First-principles data

PET-OMAD-S (machine-learned potential) gives the Ta-Au compound TaAu5 [Amm2] a V/N of 16.9 Å^3/atom.